First-principles data

## L12 CrPt3 (space group Pm-3m), Sn substituting for Cr, 1 in 8
r²SCAN results
unit-cell edge length a: 3.913 Å
average nearest-neighbor distance at the 12-coordinate dopant site: 2.810 Å
volume change per atom: 1.505 %

## K2NaUCl6 (space group #225)
OFR2 results
electron effective mass: 0.47 m_0

## SnZnS2 (space group Cm), sheet, 2 layers
rVV10 results
remark: doubtful
EA: 4.5 eV

## HfPt3Se8 (space group #164)
DFT-LDA results
density of states within about 0.4 eV of the Fermi energy: 0.210 states/eV per atom

## Mn3SiGe (space group #166)
GGA-PBEsol results
ΔHf: -0.2 eV/atom

## Nb5Te4 (space group #87)
optB88-vdW results
density of states within about 0.4 eV of the Fermi energy: 0.670 states/eV per atom

## MgLa2SiO6 (space group R-3), Ga substituting for Si, 1 in 4
r²SCAN results
unit-cell edge length a: 5.456 Å
cell parameter along the c axis: 13.20 Å
average nearest-neighbor distance at the 6-coordinate dopant site: 1.947 Å
volume change per atom: 2.547 %

## cubic perovskite BaMoO3, La-for-Ba substitution, 1 in 8
PBEsol+DMFT results
largest paramagnetic-state d-shell local moment at long times: 0.649 Bohr magnetons
largest equal-time local magnetic moment of any d shell: 1.832 Bohr magnetons

## Al7NAs6 (space group R3)
r²SCAN results
unit-cell edge length a: 10.22 Å
cell parameter along the c axis: 9.493 Å

## AgRhF4 (space group #65), Pd-for-Rh substitution, 12.5% Pd
HSE results
remark: doubtful
calculated max. energy gap near EF: 1.148 eV

## Ti4MoBi (space group #12), Sb-for-Bi substitution, 1 in 6
GGA-PBEsol results
energy of substitution: -0.9 eV

## Y2Sc2AlN5 (space group #12), (100) face, 18.8 Å film
r²SCAN results
VBM depth below vacuum: 2.7 eV

## LaRh4In6 (space group #121), (001) face, 14.9 Å film
GGA-PBEsol results
surface energy γ: 1.3 J m-2

## Sr5Au4Ge (space group #123)
r²SCAN results
ΔHf: -0.7 eV/atom

## Mg3Zn2In (space group P4/mmm), (110) surface, 9.2 Å film
PBEsol+D3(BJ) results
workfunction: 3.8 eV

## La4Pt3Cu (space group #25)
r²SCAN results
unit-cell edge length a: 3.984 Å
lattice parameter b: 4.496 Å
cell parameter along the c axis: 11.31 Å